First-principles data

[r2SCAN+rVV10] lithium(110) on top of Si-ended titanium silicon carbide (0001): interfacial cleavage energy = 2.75 J/m^2, adhesion energy W_ad (capped at twice the metal's surface energy) = 1.10 J/m^2, contact angle = 0 °, separation between the metal and substrate slabs = 1.87 Å
[r2SCAN+rVV10] bilayer RuOCl2 (remark: this method failed a lab check: normal stiffness): normal stiffness per unit area = 50.9 GPa/nm
[r2SCAN+rVV10] Ibam Ba2ZnSb2(011)/P4/mmm Ca3BN3(100) interface, fit 2: work of separation (WoS) = 0.983 J/m^2, shortest nearest-neighbour distance across the interface = 1.93 Å, interface dipole potential = 1.86 eV
[r2SCAN+rVV10] I4/mmm indium(110)/P63/mmc ruthenium(10-11) interface, fit 4: work of separation (WoS) = 3.12 J/m^2, shortest nearest-neighbour distance across the interface = 2.69 Å, V_CPD = -0.865 eV